I-copper tungsten sulfide (I-42m), ultrathin sheet, 3-layer stack by PBE+D3(BJ) => cleavage energy 0.44 J m-2
In2TeSe (R3m), sheet, 1 layer by MACE-MPA-0+D3(BJ) (machine-learned potential) => cleavage energy 0.30 J m-2
CdHgPCl (R3m), sheet, 2 layers by PBE+D3(BJ) => cleavage energy 0.26 J m-2
BiSbTe3 (R3m), ultrathin sheet, 3-layer stack by PBE+D3(BJ) => cleavage energy 0.47 J m-2
GaGeTe (R-3m), sheet, 2 layers by PBE+D3(BJ) => cleavage energy 0.33 J m-2
bismuth tellurium chloride (BiTeCl) (P63mc), ultrathin sheet, 1-layer slab by PBE+D3(BJ) => cleavage energy 0.30 J m-2
orthorhombic stannous selenide (Pnma), ultrathin sheet, 2-layer stack by rev-vdW-DF2 => cleavage energy 0.49 J m-2
1T-hafnium(IV) selenide, ultrathin sheet, 4-layer stack by PBE+D3(BJ) => cleavage energy 0.48 J m-2
tantalum(IV) selenide (TaSe2) (P63/mmc), ultrathin sheet, 2-layer stack by optB88-vdW => cleavage energy 0.42 J m-2
ordered Bi2Se1.5Te1.5 (P2/m), ultrathin sheet, 1-layer slab by PBE+D3(BJ) => cleavage energy 0.42 J m-2
Pt2VSe6 (C2/m), ultrathin sheet, 1-layer slab by PBE+D3(BJ) (remark: doubtful: the cell's symmetry or starting geometry may have kept it from a lower structure) => cleavage energy 0.67 J m-2
beta-InSe (P63/mmc), sheet, 3 layers by SevenNet-0+D3(BJ) (machine-learned potential) => cleavage energy 0.29 J m-2